Calculated properties

- Cs2Pb2BrCl5 (No. 139): DFT-r2SCAN mean atomic volume 37.3 Å³/atom